Crystal	Space group	Method	Result
Ba$_{2}$EuBiO$_{6}$	No. 2	DFT-r2SCAN	absolute local spin moment on Eu including SOC 5.88 Bohr magnetons
NbCoIrZn	No. 216	r²SCAN with spin–orbit coupling	local orbital moment on Co for spin quantisation along the c axis 0.045 Bohr magnetons; local orbital moment on Ir for spin quantisation along the c axis 0.030 Bohr magnetons; m$_{L}$(Co) with spins along the a direction 0.040 Bohr magnetons; m$_{L}$(Ir) with spins along the a direction 0.015 Bohr magnetons